DFT results

Within DFT (r2SCAN), CaLuTa2N4 (space group Pnnm, orthorhombic) is found to have an average volume per atom of 11.7 Å³ per atom.
Within DFT (r2SCAN), Cs2Co2O5 (space group R-3c, rhombohedral) is found to have a calculated density of 3.87 g/cc and a cohesion energy of 4.13 eV per atom.
Cs3Au3SbAs (space group R-3m, rhombohedral) was studied in r2SCAN+rVV10, where its average volume per atom equals 34.3 Å³ per atom.
VOF (space group Pmn21, orthorhombic) was studied in hybrid DFT (HSE06), where its computed E_gap equals 2.21 eV.
Within r2SCAN+U, K3Fe4O8 (space group P-4, tetragonal) is found to have a formation energy of -1.68 eV per atom.
AsTe2 (space group C2, monoclinic) was studied in r2SCAN+rVV10, where its formation energy equals 0.04 eV per atom.
Within DFT (PBE), CsInSnS4 (space group P-1, triclinic) is found to have a computed direct gap Eg^dir of 1.71 eV.
RbOH·H2O (space group Cm, monoclinic) was studied in r2SCAN+D3, where its net magnetic moment μ equals 0.00 μB/atom.
BaLaCuMnO6 (space group F-43m) was studied in DFT (r2SCAN), where its net magnetic moment μ equals 0.00 μB/atom.
KFePdF6 (space group Imma) was studied in r2SCAN+U, where its site magnetic moment (max.) equals 4.06 μ_B, its spontaneous magnetization equals 0.24 T and its E(lowest non-FM order) − E(FM) equals -61.2 meV per magnetic atom.
Within DFT (r2SCAN), BaSmBi (space group I4/mmm, tetragonal) is found to have a calculated density of 7.11 g/cc, a decomposition energy (negative if stable) of 35 meV per atom and a total DOS at the Fermi energy of 0.94 per eV per atom.
KNb3O6 (space group P6322, hexagonal) was studied in hybrid DFT (HSE06), where its computed direct gap Eg^dir equals 0.99 eV.